First-principles data

CaZn3O4 (space group P-4m2)
functional: HSE
calculated minimum direct energy gap: 2.768 eV

Hg5ZnS5Te (space group Cm, monoclinic)
functional: r²SCAN0
calculated minimum direct energy gap: 1.412 eV

ordered Mg0.5Hg0.5S (space group P-4m2, tetragonal), under uniaxial strain of -1% in the [100] direction
functional: revM06
calculated minimum direct energy gap: 3.558 eV
elastic strain energy: 0.395 meV atom⁻¹
stress along the uniaxial loading direction (positive for tension): -0.466 GPa

Zn4TaPN6 (space group Cm, monoclinic), at the lattice parameters of Zn4AsPN6
functional: HSE
calculated minimum direct energy gap: 3.964 eV

YIn4P5 (space group I-4m2, tetragonal)
functional: HSE
calculated minimum direct energy gap: 1.574 eV
directionally averaged hole effective mass (harmonic mean): 0.406 m_0

CsRbCaCl4 (space group I4mm, tetragonal), ε_biax = -2.4% in the (001) plane
functional: r²SCANh+SOC
calculated minimum direct energy gap: 6.515 eV

ordered Cd0.25Hg0.75Te (space group Amm2, orthorhombic)
functional: HSE12
calculated minimum direct energy gap: 0.521 eV

K2ZnSe2 (space group Ibam, orthorhombic), at the lattice parameters of K2ZnTe2
functional: DD-RSH-CAM
calculated minimum direct energy gap: 3.464 eV

Lu2Al2GaN5 (space group R-3m, rhombohedral)
functional: HSE
calculated minimum direct energy gap: 3.170 eV
directionally averaged hole effective mass (harmonic mean): 0.535 m_0
isotropic shear modulus μ (Hill approximation): 115.5 GPa
E_Hill: 295.3 GPa
c11: 419.7 GPa
c12: 147.8 GPa

ordered Sc0.25Ga0.5Al0.25N (space group Amm2, orthorhombic)
functional: GW (G₀W₀@r²SCAN)
calculated minimum direct energy gap: 4.061 eV

ScAlN2 (space group Cmmm)
functional: GW (G₀W₀@HSE06)
calculated minimum direct energy gap: 2.401 eV

B3 BeS, (111)-plane biaxial strain: +2%, cell clamped out of plane
functional: r²SCAN+D3(BJ)
calculated minimum direct energy gap: 6.047 eV

8H-ZnS (space group P6_3mc, hexagonal), (10-10)-plane biaxial strain: -3.6%, cell clamped out of plane
functional: HISS
calculated minimum direct energy gap: 4.249 eV
elastic strain energy: 32.61 meV atom⁻¹
⟨σ∥⟩ (tension positive): -7.965 GPa
observed: unstrained ZnS (8H, P63mc): band gap 3.83 eV

Sn3SbO4F3 (space group R3, rhombohedral)
functional: B1WC
calculated minimum direct energy gap: 3.997 eV

Ga4C3 (space group R-3m, rhombohedral), ε_biax = -1.6% in the (0001) plane
functional: r²SCAN
calculated minimum direct energy gap: 1.565 eV

ordered Zn0.2Hg0.8S0.2Se0.2Te0.6 (space group Cm, monoclinic)
functional: CAM-B3LYP
calculated minimum direct energy gap: 2.224 eV